DFT results

r2SCAN+rVV10 predicts that the reaction Zn-O-H* + Sn(NMe2)4 → Zn-O-Sn(NMe2)3* + HNMe2 (next cycle's ligand exchange; following O-H* + ZnMe2 → O-ZnMe* + CH4 and then O-ZnMe* + H2O → O-Zn(OH)* + CH4; the grafted Zn is bonded to one O and one OH of the surface) on (101) surface of α-cristobalite SiO2 with 4.9 Q³ silanols per nm² (simulation cell of area 1.63 nm²) (remark: charges from the smooth valence density) has a Bader atomic charge on the reacting O centre at the saddle point of -1.28 e, a Bader atomic charge on the reacting H centre at the saddle point of 0.57 e, a Bader atomic charge on the reacting Sn centre at the saddle point of 2.15 e and a Bader atomic charge on the reacting N centre at the saddle point of -1.24 e.